Calculated properties

According to WC, the (110) surface of RuNi4Al5 (C2/m) (7.7 Å film) (remark: doubtful: it includes the strain energy of another functional's geometry) has a surface energy per unit area of 2.22 J/m2.
At the HSE12s level, Pb on the Si site in hexagonal pentaniobium trisilicide (Nb5Si3) (P6_3/mcm, hexagonal) (1 in every 12 substituted) (remark: doubtful: the average over energy may be far from the value at the Fermi level itself, and can even change the other way) shows a DOS within ~0.4 eV of E_F of 0.439 states/eV per atom.
According to r²SCAN, the (100) surface of SnSi3 (Pmmn) (6.0 Å film, hydrogen-capped) has an ionisation energy of 4.97 eV.
According to HSE06, rhombohedral SrCa2Zn2Ga2 (11-20) (R-3m, rhombohedral) (thickness t = 4.5 Å) (remark: doubtful: it includes the strain energy of another functional's geometry) has a surface energy per unit area of 0.69 J/m2.
At the vdW-DF-cx level, a neutral S-on-Au antisite in V4AuC2S (P-6m2) (32-atom cell, from the pure elements) (remark: doubtful: it includes the strain energy of another functional's geometry) shows a formation energy of -0.76 eV.
At the r²SCAN level, Ni on the Co site (6-fold site) in hexagonal LaCo4B (P6/mmm, hexagonal) (doped with 4.17% nickel) shows a DOS within ~0.4 eV of E_F of 0.832 states/eV per atom, a near-E_F spin polarization of -60.23 %, a total magnetic moment per cell of 21.9 μB and a largest atomic spin magnetic moment of 1.906 μB.
According to HSE06, tetragonal Cs2TeCl4I2 (101) (I4/mmm, tetragonal) (thickness t = 12.5 Å) has an ionisation energy of 6.23 eV.
At the HSE06 level, the (010) surface of orthorhombic-I HfO2 (Pbca) (10.0 Å film) shows a calculated energy band gap of 5.39 eV. Measurements on bulk HfO2 (phase not stated) find a band gap of 5.65 eV (indirect).